Relaxed structures from a DFT study of these cases:
- an O vacancy with added N near the interface of monoclinic HfO2(001) on amorphous SiO2
- an O vacancy near the interface of monoclinic HfO2(001) on amorphous SiO2

They can include metastable forms and reference structures, such as a clean host or a free molecule. Learned potentials proposed many of the starting structures, and made any amorphous part.

A periodic cell (Hf50NO177Si39, charge +4, net moment 1 μB), relaxed in r2SCAN:
267
Lattice="11.4649 0 0 0.1224 11.5557 0 0 0 26.6217" pbc="T T T"
O 0.535 4.088 0.033
O 10.478 1.818 0.111
O 1.262 6.738 0.126
O 2.931 8.661 0.094
O 7.967 8.81 0.118
O 3.445 11.343 0.079
O 6.173 4.173 0.321
O 2.788 2.306 0.546
O 9.663 5.28 0.521
O 0.621 9.285 0.496
O 7.447 0.26 0.622
O 5.388 7.062 0.708
Hf 5.679 11.399 0.698
Hf 10.013 8.999 0.963
Hf 3.513 6.835 1.099
Hf 0.778 2.219 1.2
Hf 7.792 4.47 1.235
Hf 9.128 0.747 1.391
Hf 4.737 3.196 1.382
Hf 2.418 10.128 1.531
Hf 0.123 5.54 1.569
Hf 6.826 7.96 1.64
O 1.185 0.301 1.778
O 8.314 2.657 1.838
O 3.664 4.925 1.787
O 10.689 7.335 2.008
O 5.962 9.742 1.978
O 5.483 1.466 2.392
O 10.141 10.668 2.426
O 0.928 3.778 2.535
O 7.761 6.159 2.451
O 3.313 8.366 2.585
O 10.825 1.736 2.746
O 8.63 8.636 2.737
O 3.905 10.961 2.74
O 6.328 4.025 2.841
O 1.725 6.291 2.771
O 3.543 2.864 3.232
O 10.331 5.083 3.203
O 8.101 0.493 3.292
O 1.271 9.731 3.277
O 5.851 7.526 3.45
Hf 7.173 2.283 3.655
Hf 2.635 4.616 3.691
Hf 9.523 6.947 3.682
Hf 4.874 9.337 3.746
Hf 0.334 11.542 3.651
Hf 3.958 1.062 3.997
Hf 10.884 3.325 4.15
Hf 1.784 7.936 4.127
Hf 8.682 10.265 4.111
Hf 6.339 5.677 4.164
O 1.949 0.783 4.4
O 8.879 2.99 4.523
O 4.355 5.356 4.524
O 11.252 7.525 4.571
O 6.68 9.859 4.651
O 5.883 1.291 5.046
O 1.327 3.615 5.101
O 8.246 5.886 5.12
O 10.543 10.514 5.068
O 3.671 8.238 5.176
O 11.171 1.441 5.346
O 4.361 10.747 5.311
O 6.619 3.763 5.411
O 2.082 6.059 5.411
O 8.97 8.332 5.405
O 3.631 2.046 5.905
O 1.387 8.965 5.925
O 8.28 11.328 5.936
O 10.512 4.366 5.957
O 5.998 6.7 6.073
Hf 6.236 11.142 6.201
Hf 1.621 1.732 6.28
Hf 8.509 3.979 6.348
Hf 10.893 8.574 6.342
Hf 3.937 6.326 6.366
Hf 9.944 0.391 6.724
Hf 3.131 9.643 6.734
Hf 5.323 2.782 6.755
Hf 0.79 5.029 6.788
Hf 7.818 7.203 6.766
O 2.214 11.436 7.052
O 9.007 2.199 7.165
O 4.416 4.55 7.192
O 11.36 6.828 7.26
N 7.258 9.429 7.502
O 6.228 1.055 7.699
O 1.68 3.338 7.717
O 10.946 10.225 7.67
O 8.59 5.614 7.763
O 4.044 7.909 7.788
O 0.15 1.259 7.945
O 4.911 10.391 7.876
O 7.051 3.598 8.03
O 9.408 8.143 8.039
O 2.453 5.901 8.062
O 2.069 9.259 8.523
O 8.943 0.063 8.558
O 4.282 2.404 8.563
O 11.162 4.669 8.627
O 6.717 7.085 8.714
O 7.374 9.693 8.732
Hf 7.961 1.832 8.937
Hf 1.167 11.111 8.878
Hf 3.308 4.185 9.015
Hf 10.252 6.461 9.088
Hf 5.446 8.599 9.052
Hf 4.743 0.577 9.297
Hf 0.177 2.86 9.396
Hf 9.608 9.78 9.355
Hf 7.073 5.16 9.484
Hf 2.409 7.496 9.516
O 2.782 0.169 9.692
O 9.654 2.396 9.916
O 5.084 4.859 9.899
O 0.513 7.057 9.994
O 11.361 10.111 10.224
O 6.635 0.757 10.303
O 2.034 3.121 10.322
O 8.951 5.384 10.405
O 4.371 7.669 10.45
O 0.493 0.95 10.531
O 5.266 10.141 10.519
O 7.341 3.257 10.559
O 2.823 5.552 10.687
O 9.716 7.958 10.684
O 8.931 10.822 11.043
O 4.366 1.575 11.07
O 2.134 8.81 11.165
O 11.248 3.842 11.267
O 6.691 6 11.541
Hf 2.335 1.161 11.555
Hf 9.221 3.612 11.636
Hf 4.685 5.81 11.738
Hf 7.016 10.556 11.704
Hf 0.123 8.245 11.793
O 7.321 8.658 11.759
Hf 10.723 11.552 11.835
Hf 6.146 2.189 11.852
Hf 3.891 9.407 11.967
Hf 1.539 4.546 12.104
Hf 8.375 7.027 12.297
O 3.127 11.112 12.372
O 4.984 3.799 12.549
O 1.455 6.846 12.62
O 10.904 9.846 12.696
O 9.644 1.648 12.821
O 7.26 0.659 12.938
O 2.536 2.829 12.87
O 4.01 7.646 13.044
O 0.732 0.604 13.066
O 7.622 3.06 13.089
O 9.276 4.998 13.073
O 10.452 7.079 13.138
O 5.532 10.454 13.171
O 3.25 5.347 13.341
O 4.773 1.523 13.627
Si 3.977 3.016 13.617
Si 8.278 1.714 13.733
O 0.392 4.752 13.655
Si 2.697 6.853 13.662
Si 10.532 5.604 13.944
O 7.978 7.194 14.211
O 1.578 9.802 14.227
Si 5.169 11.554 14.337
Si 0.867 11.298 14.445
O 10.815 11.11 15.02
O 3.849 3.449 15.109
O 2.256 7.412 15.108
O 3.963 10.902 15.134
O 8.22 1.692 15.34
O 6.162 0.27 15.439
O 10.329 5.438 15.523
Si 1.537 8.81 15.545
O 8.892 9.286 15.455
O 1.607 0.456 15.621
Si 8.163 7.836 15.695
O 11.43 8.685 15.868
Si 10.305 9.871 15.969
Si 6.889 1.421 16.311
O 6.708 7.974 16.348
Si 2.901 11.121 16.332
O 6.001 2.78 16.435
Si 4.595 3.605 16.535
O 4.749 5.194 16.747
O 2.324 9.637 16.704
O 9 7.047 16.859
Si 10.193 5.968 17.056
O 0.108 6.667 17.528
O 10.19 10.398 17.465
O 3.425 0.355 17.558
O 3.542 3.006 17.581
O 4.528 7.751 17.602
O 7.169 0.827 17.774
Si 6.03 8.373 17.756
Si 4.153 6.193 17.894
O 6.257 9.96 17.876
O 2.569 6.028 18.037
O 9.926 4.817 18.196
Si 3.061 1.709 18.4
O 1.477 1.7 18.666
Si 1.172 6.431 18.724
Si 6.99 11.1 18.765
O 6.609 7.72 19.139
Si 10.031 10.617 19.054
O 4.903 5.718 19.246
O 10.695 0.409 19.443
O 8.436 10.678 19.374
Si 10.663 4.448 19.636
O 1.358 7.773 19.587
O 3.942 1.728 19.731
O 0.606 5.249 19.667
Si 0.339 1.516 19.814
O 10.977 2.893 19.886
O 10.739 9.397 19.857
O 5.92 11.388 19.937
Si 6.088 6.476 20.034
O 7.327 5.495 20.315
Si 0.721 8.962 20.449
O 1.782 10.197 20.442
Si 4.78 0.793 20.737
O 9.762 4.899 20.908
O 1.134 1.081 21.187
Si 8.295 5.043 21.524
O 5.427 6.858 21.486
O 3.623 0.028 21.613
O 5.782 1.73 21.579
Si 2.135 11.311 21.577
O 5.162 4.225 22.022
O 0.534 8.511 22.009
O 7.711 3.63 22.127
Si 6.219 3.04 22.376
Si 5.018 5.741 22.575
O 8.28 6.2 22.696
O 1.616 10.687 23.016
O 3.537 5.884 23.188
Si 0.72 9.358 23.362
O 6.07 2.569 23.941
O 5.976 5.857 23.881
Si 7.385 6.605 23.986
O 10.743 9.728 23.995
O 10.145 0.648 24.331
O 1.681 4.586 24.32
O 7.113 8.168 24.27
O 11.16 2.964 24.414
Si 3.157 5.121 24.549
O 1.395 8.448 24.541
O 8.252 10.431 24.544
O 3.535 1.508 24.598
O 10.714 5.504 24.739
Si 9.798 10.729 24.806
Si 4.831 2.476 24.93
Si 0.29 4.323 25.032
O 4.141 3.948 25.069
Si 11.072 1.588 25.201
O 8.135 6.034 25.328
Si 7.266 9.398 25.307
O 1.128 1.118 25.702
O 3.196 6.203 25.784
Si 9.683 6.198 25.76
O 5.928 10.145 25.796
Si 2.771 1.127 25.974
O 10.187 7.686 26.036
Si 1.452 8.271 26.122
O 5.226 1.834 26.395
O 9.976 10.742 26.443

A periodic cell (Hf50NO177Si39, charge +3), relaxed in r2SCAN:
267
Lattice="11.4649 0 0 0.1224 11.5557 0 0 0 26.6217" pbc="T T T"
O 10.464 1.82 0.134
O 0.529 4.065 0.056
O 2.871 8.64 0.095
O 7.938 8.82 0.118
O 3.413 11.311 0.096
O 1.174 6.735 0.207
O 6.176 4.148 0.322
O 2.786 2.279 0.545
O 9.642 5.282 0.529
O 0.581 9.306 0.508
O 5.447 7.012 0.728
Hf 5.654 11.384 0.707
O 7.44 0.194 0.773
Hf 3.536 6.771 0.907
Hf 9.993 8.999 0.947
Hf 0.779 2.224 1.214
Hf 7.783 4.458 1.254
Hf 9.143 0.748 1.442
Hf 4.728 3.193 1.373
Hf 2.38 10.098 1.535
Hf 0.143 5.567 1.554
Hf 6.818 7.958 1.646
O 1.152 0.296 1.799
O 3.625 4.906 1.77
O 8.286 2.632 1.857
O 5.883 9.706 1.94
O 10.633 7.339 2.007
O 5.482 1.467 2.41
O 7.759 6.153 2.472
O 10.116 10.656 2.453
O 0.926 3.761 2.552
O 3.277 8.363 2.581
O 8.605 8.648 2.732
O 3.878 10.975 2.741
O 10.804 1.736 2.766
O 6.31 4.034 2.843
O 1.673 6.268 2.827
O 3.545 2.861 3.24
O 10.342 5.087 3.235
O 1.234 9.735 3.301
O 8.163 0.511 3.496
O 5.878 7.559 3.487
Hf 7.154 2.287 3.686
Hf 2.635 4.626 3.684
Hf 9.521 6.92 3.676
Hf 4.822 9.326 3.719
Hf 0.309 11.545 3.666
Hf 3.961 1.062 3.992
Hf 1.778 7.921 4.112
Hf 8.634 10.174 4.1
Hf 10.879 3.334 4.153
Hf 6.337 5.69 4.165
O 1.936 0.799 4.398
O 8.865 3.068 4.494
O 4.352 5.377 4.52
O 11.244 7.532 4.568
O 6.624 9.999 4.578
O 5.892 1.281 5.079
O 1.333 3.625 5.115
O 8.238 5.872 5.141
O 10.417 10.593 5.123
O 3.646 8.23 5.186
O 8.975 8.299 5.34
O 4.282 10.725 5.318
O 11.167 1.446 5.368
O 6.599 3.766 5.404
O 2.085 6.066 5.429
O 3.633 2.025 5.919
O 1.348 8.984 5.918
O 10.515 4.311 6.013
O 5.997 6.715 6.077
Hf 1.626 1.736 6.269
Hf 8.493 4.003 6.334
Hf 10.873 8.565 6.336
Hf 6.079 11.084 6.276
Hf 3.948 6.345 6.368
O 8.18 10.622 6.485
Hf 5.328 2.778 6.747
Hf 3.073 9.63 6.737
Hf 10.005 0.408 6.805
Hf 0.806 5.029 6.785
Hf 7.815 7.264 6.767
O 8.824 2.067 7.015
O 2.16 11.435 7.061
O 4.408 4.547 7.176
O 11.362 6.821 7.234
N 7.386 9.555 7.177
O 6.201 1.045 7.706
O 1.684 3.327 7.732
O 10.941 10.211 7.695
O 8.594 5.632 7.775
O 4.063 7.944 7.799
O 0.108 1.265 7.933
O 4.824 10.433 7.892
O 7.061 3.616 8.018
O 9.44 8.135 8.024
O 2.469 5.917 8.063
O 2.042 9.264 8.531
O 4.295 2.428 8.576
O 11.205 4.702 8.644
O 7.394 9.768 8.611
O 9.071 0.169 8.671
O 6.729 7.123 8.683
Hf 7.938 1.842 8.929
Hf 1.141 11.098 8.902
Hf 3.327 4.204 9.009
Hf 5.528 8.696 9.014
Hf 10.271 6.481 9.076
Hf 4.732 0.598 9.312
Hf 9.517 9.785 9.323
Hf 0.19 2.89 9.399
Hf 7.096 5.197 9.456
Hf 2.46 7.513 9.51
O 2.76 0.198 9.693
O 9.637 2.537 9.816
O 5.098 4.902 9.876
O 0.537 7.089 9.972
O 11.326 10.112 10.237
O 6.64 0.797 10.303
O 2.049 3.153 10.335
O 8.96 5.422 10.414
O 4.427 7.729 10.439
O 0.472 0.974 10.525
O 5.275 10.194 10.512
O 7.333 3.289 10.551
O 2.844 5.588 10.681
O 9.711 7.97 10.675
O 4.36 1.592 11.083
O 8.915 10.814 11.071
O 2.151 8.832 11.155
O 11.259 3.845 11.273
O 6.706 6.019 11.529
Hf 2.322 1.177 11.557
Hf 9.224 3.641 11.614
Hf 4.705 5.852 11.716
O 7.306 8.671 11.746
Hf 7.01 10.576 11.698
Hf 6.148 2.221 11.843
Hf 0.131 8.265 11.759
Hf 10.717 11.525 11.82
Hf 3.907 9.421 11.948
Hf 1.557 4.569 12.091
Hf 8.39 7.047 12.266
O 3.127 11.126 12.361
O 4.984 3.824 12.541
O 1.465 6.872 12.605
O 10.912 9.841 12.714
O 9.635 1.655 12.78
O 7.246 0.681 12.933
O 2.535 2.845 12.873
O 4.019 7.668 13.034
O 0.722 0.611 13.062
O 7.627 3.082 13.079
O 9.289 5.005 13.069
O 10.465 7.087 13.111
O 5.53 10.465 13.17
O 3.26 5.369 13.33
O 4.776 1.545 13.627
Si 3.98 3.036 13.607
O 0.411 4.773 13.645
Si 2.704 6.874 13.647
Si 8.28 1.73 13.71
Si 10.547 5.62 13.928
O 8.007 7.208 14.195
O 1.585 9.821 14.229
Si 5.045 0.018 14.326
Si 0.864 11.31 14.441
O 10.816 11.117 15.028
O 3.849 3.456 15.104
O 2.267 7.428 15.098
O 3.961 10.927 15.126
O 8.224 1.7 15.32
O 6.164 0.274 15.431
O 10.358 5.455 15.512
Si 1.545 8.822 15.537
O 8.896 9.291 15.477
O 1.601 0.47 15.622
Si 8.179 7.829 15.685
O 11.439 8.689 15.863
Si 10.315 9.874 15.975
Si 6.898 1.423 16.296
O 6.718 7.943 16.333
Si 2.9 11.135 16.326
O 6.006 2.781 16.43
Si 4.599 3.608 16.527
O 4.748 5.199 16.727
O 2.33 9.648 16.699
O 9.014 7.04 16.854
Si 10.213 5.969 17.05
O 0.12 6.676 17.538
O 10.219 10.397 17.475
O 3.431 0.36 17.555
O 3.552 3.009 17.581
O 4.546 7.749 17.607
Si 6.058 8.349 17.748
O 7.182 0.82 17.757
Si 4.166 6.19 17.888
O 6.305 9.934 17.858
O 2.582 6.039 18.043
O 9.951 4.809 18.187
Si 3.079 1.711 18.405
O 1.498 1.7 18.686
Si 1.183 6.432 18.734
Si 7.009 11.091 18.747
O 6.641 7.685 19.123
Si 10.051 10.615 19.063
O 4.931 5.688 19.22
O 8.454 10.687 19.372
O 10.717 0.404 19.456
Si 10.679 4.441 19.636
O 1.36 7.764 19.613
O 3.971 1.726 19.729
O 0.625 5.236 19.662
Si 0.361 1.51 19.835
O 10.995 2.886 19.894
O 10.747 9.393 19.869
O 5.917 11.36 19.903
Si 6.116 6.438 20.018
O 7.35 5.45 20.3
Si 0.724 8.955 20.476
O 1.792 10.184 20.46
Si 4.804 0.777 20.727
O 9.779 4.895 20.904
O 1.153 1.066 21.206
O 5.843 1.691 21.547
Si 8.31 5.023 21.528
O 5.446 6.82 21.459
O 3.645 0.019 21.606
Si 2.156 11.294 21.599
O 5.222 4.179 21.982
O 0.526 8.513 22.033
O 7.753 3.6 22.141
Si 6.259 2.996 22.374
Si 5.026 5.691 22.54
O 8.277 6.196 22.679
O 1.65 10.659 23.036
O 3.533 5.785 23.099
Si 0.72 9.35 23.397
O 5.977 5.833 23.849
O 6.078 2.487 23.922
Si 7.376 6.594 23.976
O 10.747 9.778 23.998
O 10.111 0.684 24.35
O 7.099 8.158 24.268
O 11.183 2.979 24.432
O 1.721 4.606 24.371
Si 3.225 5.133 24.549
O 8.248 10.425 24.538
O 3.539 1.425 24.605
O 1.334 8.413 24.58
O 10.731 5.506 24.763
Si 9.785 10.755 24.818
Si 4.828 2.415 24.912
O 4.154 3.873 25.009
Si 0.328 4.339 25.054
Si 11.059 1.608 25.22
O 8.136 6.014 25.303
Si 7.255 9.396 25.301
O 1.109 1.104 25.71
O 3.426 6.204 25.694
Si 9.675 6.194 25.763
O 5.93 10.178 25.773
Si 2.752 1.093 25.978
O 10.137 7.702 26.02
Si 1.375 8.215 26.169
O 5.233 1.801 26.395
O 9.948 10.768 26.454

A periodic cell (Hf50NO177Si39, charge +1), relaxed in r2SCAN:
267
Lattice="11.4649 0 0 0.1224 11.5557 0 0 0 26.6217" pbc="T T T"
O 0.541 4.06 0.042
O 10.491 1.817 0.107
O 2.875 8.628 0.093
O 3.454 11.309 0.094
O 1.179 6.718 0.183
O 7.976 8.811 0.162
O 6.177 4.173 0.309
O 2.785 2.283 0.51
O 9.669 5.28 0.529
O 0.593 9.304 0.507
O 7.44 0.271 0.603
O 5.46 7.134 0.73
Hf 5.68 11.401 0.785
Hf 3.57 6.778 0.926
Hf 10.015 8.994 0.983
Hf 0.785 2.222 1.208
Hf 7.794 4.471 1.24
Hf 9.121 0.749 1.392
Hf 4.739 3.192 1.369
Hf 2.409 10.092 1.533
Hf 0.158 5.564 1.562
Hf 6.863 7.977 1.726
O 1.203 0.302 1.776
O 8.325 2.656 1.827
O 3.651 4.907 1.752
O 10.669 7.337 2.006
O 6.097 9.81 2.162
O 5.479 1.448 2.364
O 7.761 6.156 2.449
O 10.149 10.674 2.42
O 0.931 3.761 2.533
O 3.333 8.368 2.582
O 10.825 1.731 2.742
O 3.924 10.942 2.718
O 6.321 3.99 2.824
O 1.707 6.272 2.805
O 8.662 8.643 2.763
O 3.548 2.847 3.212
O 10.341 5.086 3.214
O 8.078 0.466 3.261
O 1.273 9.726 3.271
O 5.849 7.514 3.49
Hf 0.239 -0.001 3.646
Hf 7.18 2.268 3.679
Hf 2.627 4.609 3.687
Hf 9.551 6.945 3.708
Hf 4.822 9.292 3.764
Hf 3.978 1.05 3.998
Hf 1.79 7.917 4.129
Hf 8.746 10.274 4.132
Hf 10.878 3.339 4.151
Hf 6.313 5.639 4.167
O 1.96 0.771 4.404
O 8.878 2.999 4.52
O 4.323 5.349 4.489
O 11.286 7.52 4.573
O 6.753 9.585 4.883
O 5.872 1.282 5.002
O 10.56 10.544 5.042
O 1.322 3.623 5.097
O 8.236 5.918 5.1
O 3.661 8.223 5.179
O 11.175 1.456 5.341
O 4.401 10.736 5.301
O 6.619 3.741 5.383
O 2.077 6.067 5.418
O 9.06 8.34 5.351
O 3.62 2.038 5.894
O 10.506 4.393 5.95
O 1.397 8.989 5.917
O 8.277 11.396 5.866
O 5.973 6.459 6.066
Hf 1.609 1.736 6.29
Hf 6.234 11.135 6.339
Hf 8.49 4.053 6.356
Hf 3.939 6.351 6.381
Hf 10.892 8.606 6.356
N 6.689 9.152 6.37
Hf 9.897 0.438 6.713
Hf 5.3 2.802 6.73
Hf 7.729 7.323 6.689
Hf 3.135 9.653 6.743
Hf 0.779 5.059 6.787
O 2.192 11.453 7.055
O 8.996 2.268 7.167
O 4.338 4.531 7.158
O 11.337 6.859 7.252
O 10.877 10.285 7.633
O 6.201 1.128 7.699
O 1.652 3.357 7.711
O 8.584 5.644 7.78
O 4.021 7.96 7.773
O 0.116 1.288 7.948
O 4.873 10.508 7.949
O 7.008 3.655 8.002
O 9.337 8.196 8.001
O 2.442 5.931 8.056
O 8.811 0.102 8.5
O 2.023 9.299 8.502
O 4.249 2.443 8.555
O 11.149 4.711 8.625
O 6.678 7.126 8.608
Hf 7.909 1.905 8.923
Hf 1.086 11.117 8.881
Hf 3.299 4.222 9
Hf 5.565 8.774 9.025
Hf 10.209 6.52 9.065
Hf 4.682 0.626 9.317
Hf 9.359 9.835 9.325
Hf 0.148 2.9 9.38
Hf 7.085 5.252 9.424
Hf 2.453 7.555 9.476
O 7.33 9.608 9.576
O 2.703 0.237 9.691
O 5.081 4.931 9.849
O 9.629 2.436 9.892
O 0.512 7.106 9.932
O 11.246 10.135 10.188
O 6.575 0.855 10.265
O 2.006 3.181 10.314
O 8.944 5.404 10.407
O 4.415 7.747 10.409
O 0.45 0.993 10.538
O 7.314 3.322 10.538
O 5.099 10.232 10.545
O 2.822 5.61 10.661
O 9.668 7.941 10.701
O 4.301 1.633 11.086
O 2.096 8.855 11.122
O 8.942 10.944 11.102
O 11.234 3.879 11.265
Hf 2.285 1.216 11.549
O 6.693 6.123 11.497
Hf 9.197 3.639 11.605
Hf 7.029 10.488 11.571
Hf 4.692 5.9 11.667
Hf 0.092 8.264 11.717
Hf 6.121 2.21 11.811
Hf 10.721 11.544 11.816
Hf 3.829 9.484 11.955
Hf 1.531 4.598 12.057
O 7.461 8.747 12.256
Hf 8.394 7.039 12.357
O 3.027 11.17 12.39
O 4.985 3.864 12.502
O 1.445 6.884 12.578
O 10.959 9.847 12.7
O 9.622 1.663 12.79
O 7.204 0.67 12.872
O 2.521 2.89 12.859
O 3.992 7.699 13.011
O 0.679 0.662 13.119
O 7.593 3.075 13.06
O 9.322 4.954 13.098
O 5.464 10.512 13.094
O 10.463 7.081 13.152
O 3.257 5.389 13.299
O 4.77 1.597 13.616
Si 3.977 3.096 13.565
Si 2.691 6.886 13.61
Si 8.239 1.704 13.657
O 0.444 4.788 13.667
Si 10.56 5.602 13.946
O 1.577 9.831 14.248
Si 5.028 0.044 14.257
O 8.052 6.987 14.329
Si 0.826 11.309 14.453
O 10.781 11.067 15.043
O 3.86 3.51 15.074
O 2.267 7.419 15.079
O 3.929 10.999 15.088
O 8.196 1.678 15.278
O 6.133 0.255 15.398
O 10.378 5.424 15.542
Si 1.565 8.814 15.534
O 8.915 9.179 15.508
O 1.538 0.442 15.678
Si 8.202 7.721 15.746
O 11.472 8.664 15.915
Si 10.313 9.816 15.983
Si 6.881 1.398 16.248
Si 2.891 11.133 16.307
O 5.992 2.757 16.423
O 6.74 7.879 16.393
Si 4.597 3.599 16.5
O 2.385 9.623 16.687
O 4.77 5.18 16.764
O 9.029 6.977 16.958
Si 10.239 5.913 17.079
O 3.535 2.993 17.541
O 10.197 10.355 17.483
O 3.415 0.342 17.56
O 0.149 6.615 17.564
O 7.185 0.8 17.716
O 4.556 7.73 17.652
Si 6.069 8.333 17.777
Si 4.192 6.166 17.922
O 6.31 9.919 17.861
O 2.612 6.004 18.104
O 9.986 4.752 18.223
Si 3.072 1.704 18.383
O 1.493 1.713 18.689
Si 7.013 11.093 18.725
Si 1.202 6.396 18.767
Si 10.046 10.601 19.061
O 6.649 7.703 19.172
O 4.967 5.676 19.254
O 10.727 0.387 19.442
O 8.451 10.7 19.379
O 1.351 7.741 19.631
O 3.963 1.735 19.712
Si 10.698 4.415 19.678
O 0.647 5.206 19.709
Si 0.366 1.491 19.838
O 10.742 9.388 19.887
O 5.92 11.378 19.879
O 10.997 2.86 19.952
Si 6.139 6.444 20.051
O 7.381 5.465 20.326
Si 0.72 8.94 20.485
O 1.798 10.161 20.459
Si 4.804 0.787 20.704
O 9.799 4.887 20.942
O 1.16 1.04 21.203
O 5.838 1.705 21.528
O 5.469 6.826 21.49
O 3.653 0.011 21.583
Si 8.327 5.024 21.561
Si 2.166 11.272 21.595
O 5.231 4.188 21.987
O 0.524 8.501 22.041
O 7.758 3.596 22.15
Si 6.259 2.996 22.377
Si 5.039 5.693 22.564
O 8.288 6.193 22.712
O 1.659 10.643 23.03
O 3.545 5.804 23.107
Si 0.713 9.345 23.405
O 6.082 2.472 23.914
O 5.993 5.816 23.869
Si 7.386 6.586 24.017
O 10.731 9.781 23.974
O 10.105 0.675 24.344
O 7.102 8.145 24.316
O 11.229 2.958 24.41
O 1.72 4.641 24.36
O 3.551 1.406 24.59
Si 3.23 5.141 24.557
O 1.331 8.418 24.584
O 8.229 10.406 24.566
O 10.719 5.482 24.75
Si 9.771 10.746 24.823
Si 4.83 2.404 24.909
O 4.151 3.861 24.963
Si 0.336 4.331 25.049
Si 11.085 1.587 25.203
O 8.149 5.999 25.331
Si 7.255 9.376 25.368
O 1.128 1.055 25.672
O 3.466 6.193 25.708
Si 9.698 6.195 25.774
O 5.918 10.102 25.883
Si 2.767 1.077 25.971
O 10.157 7.704 26.011
Si 1.375 8.207 26.177
O 5.232 1.808 26.388
O 9.963 10.754 26.446
